1. RhCo [P63/mmc]: GGA-PBEsol formation energy per atom 0.1 eV atom⁻¹
2. Hf3CoNiSi3 [Cmc2_1, orthorhombic]: optB88-vdW (remark: doubtful: it includes the strain energy of another functional's geometry) formation energy per atom -0.8 eV atom⁻¹
3. SrEuSi2Ge2 [Imm2]: r²SCAN (remark: doubtful: it includes the strain energy of another functional's geometry) formation energy per atom -0.5 eV atom⁻¹
4. Hf4S4TeSe3, free-standing 2D crystal: GGA-PBEsol formation energy per atom -1.4 eV atom⁻¹
5. CaMgC4 [Cm, monoclinic]: LAK (remark: doubtful: it includes the strain energy of another functional's geometry) formation energy per atom 0.0 eV atom⁻¹
6. ZrSnS2Se2 [Pm]: optB86b-vdW (remark: doubtful: it includes the strain energy of another functional's geometry) formation energy per atom -0.9 eV atom⁻¹
7. Hf4ZrC5 [Immm, orthorhombic]: GGA-PBEsol formation energy per atom -1.0 eV atom⁻¹
8. In3GaPAs2Sb [Pm]: GGA-PBEsol formation energy per atom -0.2 eV atom⁻¹
9. CuPt3Al12 [Im-3m]: PET-OMat-S (machine-learned potential) formation energy per atom -0.4 eV atom⁻¹
10. TaW [Cmmm, orthorhombic]: PET-MAD-S 1.6 (machine-learned potential) formation energy per atom -0.1 eV atom⁻¹
11. Sc3InGa2N6 [C2/m, monoclinic]: GGA-PBEsol (remark: doubtful: it includes the strain energy of another functional's geometry) formation energy per atom -1.0 eV atom⁻¹
12. HfZr4N5 [R-3m, rhombohedral]: MACE-MPA-0 (machine-learned potential) formation energy per atom -1.8 eV atom⁻¹